Q: What does PBE+D3(BJ) give for Ba2PbSnF8 (P4mm)?
A: The electron effective mass m* is 0.64 m0.

Task: estimate the DFT-PBE result for CSi9 (I-4).
Answer: electron effective mass m* 0.27 m0

Task: estimate the DFT-PBEsol result for trigonal Ga3Sc2AlN6 (P3m1) (-1% [0001] uniaxial strain).
Answer: electron effective mass m* 0.42 m0

Q: What does DFT (LDA) give for rhombohedral GaAlO3 (R-3) (+1.5% biaxial strain parallel to (0001))?
A: The electron effective mass m* is 0.32 m0.